DFT results

We ran DFT (PBEsol) on rhombohedral PtGeO$_2$ (space group R$\bar{3}$m) and found that its Debye temperature from elastic constants is 307.1 K.

We ran DFT (PBEsol) on rhombohedral AgAuSn (space group R3m) and found that its Debye temperature from elastic constants is 158.2 K.

When TaNbSi (space group P3m1) is calculated with DFT (r2SCAN), the Debye temperature from elastic constants is 268.6 K.

We ran DFT (PBEsol) on tetragonal GaBP$_2$ (space group P$\bar{4}$m2) (-1% biaxial strain in the (001) plane) and found that its Debye temperature from elastic constants is 615.0 K.

We ran DFT (r2SCAN) on cubic YAu (space group Pm$\bar{3}$m) (on the lattice of YCu) and found that its Debye temperature from elastic constants is 233.9 K.

When cubic Li$_4$I$_3$Cl (space group Pm$\bar{3}$m) is calculated with PET-OMAD-S (machine-learned potential), the Debye temperature from elastic constants is 231.2 K.

When fluorite-type PtGa$_2$ is calculated with DFT (r2SCAN), the Debye temperature from elastic constants is 192.8 K.

We ran DFT (r2SCAN) on IrCuAl (space group P3m1) and found that its Debye temperature from elastic constants is 374.3 K.

We ran DFT (PBEsol) on cubic NbRuSi (space group F$\bar{4}$3m) and found that its Debye temperature from elastic constants is 359.1 K.

When trigonal NbMoCN (space group P3m1) is calculated with DFT (r2SCAN), the Debye temperature from elastic constants is 731.4 K.

We ran DFT (PBEsol) on tetragonal GaAl$_2$N$_2$As (space group I$\bar{4}$m2) and found that its Debye temperature from elastic constants is 489.7 K.

We ran DFT (PBEsol) on trigonal ScAl$_2$N$_3$ (space group P3m1) and found that its Debye temperature from elastic constants is 628.5 K.